With DD-PBE0 on HSE06 geometries, we obtain for the titanium-hydrogen pair (Ti_{Al}–H_{i}) in wurtzite aluminum nitride (charge -2, spin 1, about Cs symmetry, nucleus: N with 3 Al at 1.81 to 1.84 Å and 1 Ti at 2.19 Å, 2.19 Å from the atom with the most spin) a ¹⁴N isotropic hyperfine coupling constant of -2.17 MHz, a nitrogen-14 anisotropic hyperfine parameter (A∥ − a)/2 of -0.48 MHz, a ¹⁴N NQCC of -0.29 MHz and a Voronoi spin population of the atom of 0.049 electrons.

With rev-vdW-DF2, we obtain for a single tin adatom on the (111) surface of TiN with a full monolayer of oxygen where the next nitrogen layer would be (remark: the same calculation in r2SCAN+rVV10 missed its lab check on metal adatoms; an idealized termination) an adsorption energy relative to the free atom (negative = bound) of -3.133 eV.

With DFT (r2SCAN), we obtain for α-Ga2O3 in space group R-3c with Nb on 1.56% of its Ga sites, N(Nb) = 6.5×10²⁰ cm⁻³ (without spin-orbit coupling, periodic arrangement of neutral dopant atoms, undoped bulk r2SCAN cell dimensions) (remark: the same calculation in HSE06 missed its lab check; dopant states pin the Fermi level, so the carrier count is an estimate) a Drude effective mass of the dopant-free host with as many conduction electrons, modelled with rigid bands of 0.301 m0 and an unscreened ħω_p (undoped host, rigid bands, same electron concentration) of 0.826 eV.

Calculations on the ligand transfer F* + GeCl4 → Cl* + GeFCl3, which hands Cl to a top Sn atom (originally bonded to 6 F) on SnF4(001) surface (surface area of 1.65 nm² per cell) with r2SCAN+rVV10 yield a new chlorine–tin bond length in the product of 2.27 Å.

With harmonic transition-state theory on optB88-vdW//rev-vdW-DF2, we obtain for the formation of SiHCl2* and H* from SiH2Cl2* on the Ni/Si-terminated NiSi(111) slab with Cl preadsorbed at an areal density of 6.9 nm⁻² (in-plane cell area 1.16 nm²) (remark: the same calculation in rev-vdW-DF2 missed its lab check on clean surfaces' barriers) a log10 of the rate constant of the forward reaction in s⁻¹ at 200 °C of 3.2, a log10 of the rate constant of the forward reaction in s⁻¹ at 300 °C of 4.7, a log10 of the rate constant of the forward reaction in s⁻¹ at 400 °C of 5.8 and a log10 of the reactive sticking probability at 300 °C, assuming no blocking by the layer of -7.1.

With RPBE on rescaled r2SCAN geometries, we obtain for an unsupported Ø 1.17 nm nanowire with [2-1-10] axial orientation, made of VSi2 (vanadium disilicide) (space group P6_222) (39 atoms per unit cell, composition V13Si26, T = 300 K, transport along the wire axis) (remark: not checked against measurements; partly reconstructed from the ideal cut) a ballistic conductance at -0.2 eV relative to the Fermi level of 4.51 G₀, a ballistic conductance at -0.1 eV relative to the Fermi level of 4.02 G₀, a ballistic conductance at +0.1 eV relative to the Fermi level of 3.39 G₀ and a ballistic conductance at +0.2 eV relative to the Fermi level of 3.78 G₀.

With DFT (r2SCAN), we obtain for substitutional N on the O site near the interface of Al2O3 on Al0.25Ga0.75N(0001) (0.7 Å from interface 1 into the amorphous Al2O3 layer, Ga-polar Al0.25Ga0.75N(0001) in contact with a-Al2O3, site with 2 Al, 1 Ga nearest neighbours) (remark: one site in one model; shallow levels aren't counted) an energetically favoured charge state with EF at the top of the Al0.25Ga0.75N valence band of 2 e and a most stable defect charge when the Fermi energy is at the bottom of the Al0.25Ga0.75N conduction band of -1 e.

With r2SCAN ΔSCF on r2SCAN+rVV10 geometries, we obtain for a C atom (in C2H6In; bonded to 3 H and In; one of 2 alike) of the adsorbed product of the step O-H* + InMe3 → O-InMe2* + CH4 on hydroxylated monoclinic HfO2(-111) slab carrying 2.3 terminal OH groups, 2.3 bridging OH groups and 2.3 H2O molecules per square nanometer of surface (coverage = 0.76/nm2) (remark: its lab check passed, but had no case like this; the product may have lower forms) an EB(C 1s) (adsorbate-free surface E_vac = 0, calibrated to one experimental line) of 288.75 eV.

With PBEsol on r2SCAN geometries, we obtain for Y_Ti substitutional defect in amorphous Ru50Ti50 (mean of the per-site values) (remark: not checked against measurements; a learned potential made the glass; only 1 site gave a value) a site-substitution energy against elemental bulk Y and Ti of 1.52 eV.

Calculations on a Si atom (bonded to 4 O at 1.60 to 1.63 Å; 4.6 Å into the amorphous SiO2 from the interface) in a stack of SiO2 on diamond(111) with PBEsol ΔSCF on HSE06 geometries (remark: atoms' shifts narrowly missed their lab check; one small model of the interface; the frozen core made Si's shifts 12% too large in test molecules) yield a Si 2p CLS vs. mean BE inside a-SiO2 of 0.14 eV, an initial-state Si 2p CLS (vs. a-SiO2 interior average) of 0.14 eV and a Si 2p binding-energy shift due to final-state effects (reference: average line inside the amorphous SiO2 film) of 0.00 eV.

With harmonic transition-state theory on RPBE//rev-vdW-DF2, we obtain for the elementary step N2H4* → NH2NH* + H* on CH2CHCHCH2-covered Mo(110) with 1.8 preadsorbed CH2CHCHCH2 per nm² (in-plane cell area 1.12 nm²) (remark: the layer has a lower arrangement that the search missed; any barrier to entering the layer is left out) a log10 of the reactive sticking probability at 300 °C, assuming no blocking by the layer of -3.3.

With HSE06 ΔSCF on r2SCAN+rVV10 geometries, we obtain for a surface Al atom (bonded to 3 O, and to C of the adsorbate; level with the adsorbate-free surface's top heavy atom) beside reacted SiMe3(NMe2) (split into C4H12NSi (on Al and O) and CH3 (on Al)) on bare amorphous Al2O3 substrate (coverage = 0.90/nm2) (remark: its lab check passed, but had no case like this; one small patch, and a learned potential made the glass; other products may be lower) a XPS chemical shift of Al 2p3/2 from the substrate component of -1.05 eV.

Calculations on one adsorbed silver atom at a step with a triangular microfacet (B type) on the (111) surface of iridium with transition-state theory on r2SCAN+rVV10 (remark: this method missed its lab check on barriers; the program warned about an electronic state) yield a hop frequency per pathway along the bottom of the step at 25 °C of 180000 s⁻¹, a hop frequency per pathway along the bottom of the step at 100 °C of 4.7e+06 s⁻¹, a hop frequency per pathway along the bottom of the step at 250 °C of 1.8e+08 s⁻¹ and a hop frequency per pathway along the bottom of the step at 400 °C of 1.4e+09 s⁻¹.

Calculations on iron substituting for silicon (Fe_{Si}) in WSi2 (tungsten disilicide) (space group I4/mmm) with optB86b-vdW on r2SCAN geometries (remark: not checked against measurements; may not be converged with the cell's size) yield a solution energy of Fe relative to bulk Fe and bulk Si of 1.70 eV.

Calculations on the reaction SH* → S* + H* (decomposition of an adsorbed fragment; the group's H moves to a surface P atom that is three or more bonds from its site, and its S atom bonds to a surface In atom that is two bonds from its site) at two bonded surface atoms (In-SH and P-H) on otherwise clean InP(110) (1.47 nm² cell) with rev-vdW-DF2//r2SCAN+rVV10 (remark: r2SCAN+rVV10 missed its lab check on barriers) yield an activation energy relative to the initial point of the path of 0.50 eV and a reverse barrier from an intermediate of 0.07 eV.

With DFT (r2SCAN), we obtain for a freestanding (112) thin film (t = 2.35 nm) of HfAl3 (space group I4/mmm) (D0₂₂ structure, 10 atomic layers, 300 K, current along [1-10]) (remark: not checked against measurements) a ballistic conductance per unit width of 9.23 G₀/nm, a ballistic electrical conductance divided by cross-section area of 0.304 ×10¹⁵ S/m², a (G_bal/A)/(G_bal/A)_bulk of 0.654 and a σ/σ_bulk in the constant relaxation time approximation with τ = τ_bulk of 0.380.

With ωB97M-V//ωB97X-D3(BJ), we obtain for the gas-phase dissociation ScCl3(thf)⁻ → ScCl2(thf) + Cl⁻ (thf: tetrahydrofuran) (remark: not checked against measurements) a fragmentation energy at 0 K of 2.21 eV.

Calculations on the etch step (*Si)GeI3 + H2O(g) → *SiH + GeI3(OH)(g) (H2O breaking the last Ge-Si back bond) on Si(111):H (1 H per top Si) (simulation cell of 1.15 nm²) with r2SCAN+rVV10 yield a ΔZPE for reactant adsorption of 0.04 eV and a vibrational zero-point energy of the separated products relative to that of the separated reactants of -0.02 eV.

Calculations on the reaction 5 Ni(tmeda)Cl2(g) + 13/2 [Al(N(CH3)2)3]2(g) → Ni5Al3(s) + 10 Al(N(CH3)2)2Cl(g) + 5 tmeda(g) + 19 CH3NCH2(g) + 19/2 H2(g) (tmeda: tetramethylethylenediamine) with optB88-vdW//rev-vdW-DF2 (remark: this method missed its lab check, putting depositions too far uphill) yield a ΔE_elec of reaction of 29.20 eV, a free energy change of the reaction at 200 °C, 1 bar of each gas of -1.13 eV, a free energy change of the reaction at 300 °C, 1 bar of each gas of -6.56 eV and a free energy change of the reaction at 400 °C, 1 bar of each gas of -11.99 eV.

With rev-vdW-DF2, we obtain for the elementary step CCHCHCO* + * → CHCHC* + CO* on Pt(111) (remark: this method missed its lab check) a transition-state energy relative to the adsorbed reactant of 0.82 eV.

With rev-vdW-DF2, we obtain for SiHI2 adsorbed on Co/Si-terminated CoSi(100) precovered with 1.9 (EtCp) per nm² (1.56 nm² cell) a d(I_ads–Co_surf), shortest of 2.62 Å, a d(Si_ads–Co_surf), shortest of 2.21 Å, a maximum I–Si bond distance in the adsorbate of 2.86 Å and a Si-H bond length of the adsorbed species of 1.50 Å.

With r2SCAN on r2SCAN+rVV10 geometries, we obtain for the adsorbed product of the step H2S → SH* + H* (H2S dissociates at a bond to H) on pristine GaAs(110) (coverage = 0.74/nm2) (remark: the product may have lower forms) a ΔVL on adsorption with respect to the adsorbate-free substrate of 0.22 eV.

Calculations on an O vacancy (charge 0; 1.5 Å into the amorphous GeO2 from the interface; nearest its centre are Ge at 1.4 Å, Ge at 1.5 Å and O at 2.4 Å) in a stack of GeO2 on (001) germanium with PBEsol on HSE06 geometries (remark: atoms' shifts narrowly missed their lab check; one small model of the interface) yield a Ge 2p ΔBE due to the defect (initial state, single atom, r = 3.0 Å from the defect centre) of 0.04 eV, a defect-induced initial-state O 1s binding-energy shift for one atom 3.2 Å from the defect center (lower-valued of 2 site types at that distance) of -0.02 eV, a defect-induced initial-state O 1s binding-energy shift for one atom 3.2 Å from the defect center (higher-valued of 2 site types at that distance) of 0.06 eV, a Ge 2p ΔBE due to the defect (initial state, single atom, r = 3.3 Å from the defect centre) of 0.06 eV, a Ge 2p ΔBE due to the defect (initial state, single atom, r = 3.4 Å from the defect centre) of -0.02 eV and a Ge 2p ΔBE due to the defect (initial state, single atom, r = 4.0 Å from the defect centre) of -0.02 eV.

With rev-vdW-DF2//r2SCAN+rVV10, we obtain for initially unpassivated silver (100) surface with fluorine adsorbed to an areal density of 0.8 atoms/nm² (surface area of 1.33 nm² per cell) (remark: r2SCAN+rVV10 missed its lab check on level shifts) a work function of 4.72 eV and a work function shift with respect to the unmodified surface of 0.20 eV.

Calculations on a surface N atom (bonded to 3 Ga, and to N of the adsorbate; 0.1 Å below the adsorbate-free surface's top heavy atom) beside intact adsorbed N2O on pristine GaN(10-10) (coverage = 1.01/nm2) with r2SCAN on r2SCAN+rVV10 geometries yield a ground-state partial charge on N from Bader analysis of -1.09 e and a Bader charge of N with the core hole (hole charge included) of -0.99 e.

With PBEsol on HSE06 geometries, we obtain for molybdenum substituting for indium (Mo_{In}) in bixbyite indium oxide (charge +1, spin 1, on the In site with 6 O at a mean 2.19 Å, about C2 symmetry, nucleus: In with 6 O at 2.13 to 2.28 Å, 3.85 Å from the atom with the most spin, mean of 2 alike) (remark: rough, as it's sensitive to the k-mesh; the isotropic part lacks core polarization) an indium-115 isotropic HFC constant of 15.2 MHz and a b(¹¹⁵In) (A∥ = a + 2b) of 0.79 MHz.

Calculations on nickel substituting for silicon (Ni_{Si}) in Si2N2O (disilicon dinitride oxide) (space group Cmc2_1) (charge +1, spin 5/2, about C1 symmetry, nucleus: Si with 1 O at 1.61 Å and 3 N at 1.71 to 1.76 Å, 3.12 Å from the atom with the most spin) with DD-PBE0 on HSE06 geometries (remark: the isotropic part lacks core polarization) yield a ²⁹Si isotropic hf coupling (Axx + Ayy + Azz)/3 of 4.76 MHz and a b(²⁹Si) (A∥ = a + 2b) of -0.31 MHz.

With DD-RSH-CAM, we obtain for copper substituting for niobium (Cu_{Nb}) in B-niobium pentoxide (remark: this charge state isn't settled) a nearest-neighbour distance dNN of Cu (neighbour: O), charge +4 of 1.92 Å and a distance of the Cu atom from the lattice site, charge +4 of 0.43 Å.

With r2SCAN+rVV10 on rev-vdW-DF2 geometries, we obtain for an ordered monolayer of the alkene C14H28 (C-H* + R-CH=CH2 → C-CH2CH2R*, R = dodecyl) on diamond(111):H at full coverage (one H per topmost C atom) (remark: not checked against measurements; a small difference, which magnifies errors) a ΔE_rxn per additional molecule for a coverage change from 3.65 to 4.56 nm⁻² (exothermic if negative) of -1.9 eV and a ΔE_rxn per additional molecule for a coverage change from 4.56 to 5.21 nm⁻² (exothermic if negative) of -1.1 eV.

Calculations on an O atom (bonded to 3 Ga; 2.83 Å from the defect) at an O vacancy holding one H (charge -1; as H on metal; the missing O was bonded to 1 In and 2 Ga; nearest metals Ga at 1.7 Å, Ga at 2.1 Å, Ga at 2.5 Å, In at 3.2 Å and In at 3.4 Å) in amorphous In-Ga-Zn oxide (In:Ga:Zn = 1:2:1) with DFT (r2SCAN) (remark: such values missed their lab check; a learned potential made the glass; metals trap two of the electrons, and in HSE06 such forms are almost never as stable as charge +1; includes a lasting rearrangement of the glass; the sign means little, as η is near 1) yield a C_Q (e²qQ/h) of ¹⁷O of -3.07 MHz and a quadrupolar asymmetry parameter ηQ of 1.

With DD-r2SCAN, we obtain for B on Si's site next to Si on N's site in β-Si3N4 (space group P63/m) (on the N site with 3 Si neighbours at a mean 1.73 Å, net spin 1 μB at charge -1 and 0 μB at charge -2, in a metastable form at charge -2) (remark: one charge is never the lowest (negative U); the same atoms are lower as another defect; such values missed their lab check) a PL band width W(0 K) for hole capture by the -2 state of 0.59 eV.

With r2SCAN ΔSCF on r2SCAN+rVV10 geometries, we obtain for a Hf atom (in C6H16HfN2; bonded to 2 N, and to 3 O of the surface) of the adsorbed product of the step O-H* + O-Hf(NEtMe)3* → (O)2Hf(NEtMe)2* + HNEtMe (earlier: Hf(NEtMe)4 binds at O-H and loses NEtMe as HNEtMe) on amorphous Ta2O5 with 4.7 OH groups/nm² (coverage = 0.79/nm2) (remark: not checked against measurements; one small patch, and a learned potential made the glass; the surface is metastable, as it has a lower form; the product may have lower forms; less sure for a transition metal in a compound) a Hf 4f7/2 core-level shift (CLS) referenced to Hf coordinated by 4 N in the free Hf(NEtMe)4 molecule of 0.28 eV, a ΔBE_initial(Hf 4f7/2) vs. Hf bonded to 4 N in gaseous Hf(NEtMe)4 of 0.96 eV and a final-state relaxation contribution to the Hf 4f7/2 XPS shift relative to Hf bonded to 4 N in the gas-phase Hf(NEtMe)4 molecule of -0.68 eV.